Computed values

intermetallic CaMg₄Pd₂ (001) surface in P4₂/mnm, No. 136, film thickness 11.0 Å; DFT-HSE06; work function 3.68 eV
ordered Mg₀.₅Hg₀.₂₅Zn₀.₂₅Te in P3m1, No. 156; DD-RSH-CAM; calculated widest gap near the Fermi level 1.475 eV; calculated gap between filled and empty levels 1.475 eV